DFT results

Formula  Space group  Method  Width of hyperbolic range [eV]  Mean interband ε2 from 800 to 2500 nm
strontium platinum germanide Sr3Pt2Ge2  Immm  r2SCAN meta-GGA  0.32  30
lanthanum platinum gallium phosphide La2Pt4Ga3P  P-4m2  r2SCAN meta-GGA  0.00  37